Calculated properties

| crystal | system | method | remark | Fermi level, counted upwards from the conduction band minimum, at which the ion takes two electrons and parts into a neutral O vacancy and a distant ion (charge +1) [eV] |
|---|---|---|---|---|
| low-density amorphous InGaZnO4 (5.24 g/cm³) with one O atom replaced by Cl | mean across sites | DD-PBE0 | a learned potential made the glass; not checked against measurements | -0.05 |